DFT-PBEsol predicts that KNa2AsS4 (space group I-42m) has a static dielectric constant ε_0 of 9. DFT-r2SCAN predicts that cubic Cs2NaRhF6 (space group Fm-3m) has a static dielectric constant ε_0 of 6. In experiments on unstrained ZnWO4 (P2/c), the static permittivity is 16.6. DFT-r2SCAN predicts that ZnWO4 (space group P2/c) (+1.2% uniaxial strain along [001]) has a static dielectric constant ε_0 of 18. DFT-PBEsol predicts that orthorhombic ScGaAl2N4 (space group Pmm2) ((001) plane strained biaxially by +2%, remaining dimensions unchanged) has a static dielectric constant ε_0 of 11. DFT-PBEsol predicts that monoclinic ordered Ga0.4Al0.6As (space group Cm) (P = 4 GPa) has a static dielectric constant ε_0 of 12. In the lab, unstrained AlN (P63mc) shows a static permittivity of 8.9. DFT-PBEsol predicts that rocksalt AlN ((001) plane strained biaxially by -3.6%, remaining dimensions unchanged) has a static dielectric constant ε_0 of 15. DFT-PBEsol gives tetragonal Rb4Li4TeSe3 (space group I4mm) a static dielectric constant ε_0 of 9. DFT-r2SCAN gives MgSnP2 (space group I-42d) (+3.6% uniaxial strain along [110], other dimensions held) a static dielectric constant ε_0 of 11. DFT-r2SCAN predicts that tetragonal ordered LiI0.5Br0.5 (space group I-42d) has a static dielectric constant ε_0 of 5. DFT-PBEsol gives rhombohedral Cs3TeO3F3 (space group R3) a static dielectric constant ε_0 of 10. DFT-r2SCAN gives monoclinic NaAg2TiF7 (space group Cm) a static dielectric constant ε_0 of 11. Experiment gives unstrained SnO2 (cassiterite, P42/mnm) a static permittivity of 14 (natural mineral, dielectric-liquid separation method). DFT-r2SCAN predicts that columbite-type SnO2 (biaxially strained by +0.8% in the (001) plane) has a static dielectric constant ε_0 of 12. DFT-PBEsol gives tetragonal LiCd2AlS4 (space group I-42m) a static dielectric constant ε_0 of 8. DFT-PBEsol predicts that RbHS (space group Cmcm) (at 3 GPa, started as Ama2) has a static dielectric constant ε_0 of 6. DFT-PBEsol predicts that rhombohedral Rb2KAu3Bi2 (space group R-3m) (P = 2 GPa) (remark: doubtful) has a static dielectric constant ε_0 of 21. DFT-PBEsol gives monoclinic Cd4MgBeSe5Te (space group Cm) (remark: doubtful) a static dielectric constant ε_0 of 10. r²SCAN+D3(BJ)-ATM predicts that monoclinic Li4HfPtO6 (space group C2) has a static dielectric constant ε_0 of 18. DFT-PBEsol predicts that tetragonal Rb2CaCl2I2 (space group I4/mmm) (biaxially strained by -1% in the (001) plane) has a static dielectric constant ε_0 of 8. DFT-PBEsol gives monoclinic Mg4TaNbN6 (space group Cm) (P = 2.5 GPa) a static dielectric constant ε_0 of 36. DFT-r2SCAN predicts that BaZrN2 (space group P4/nmm) (at 12 GPa) has a static dielectric constant ε_0 of 23. DFT-PBEsol gives KNaMg2Si4O10F2 (space group C2/m) a static dielectric constant ε_0 of 7. DFT-r2SCAN predicts that triclinic ZnGaAlSe3Te (space group P1) has a static dielectric constant ε_0 of 9. DFT-r2SCAN predicts that tetragonal Cs2GaCl5 (space group I4mm) has a static dielectric constant ε_0 of 5. DFT-PBEsol predicts that monoclinic ScBrI2 (space group P2_1/m) has a static dielectric constant ε_0 of 8.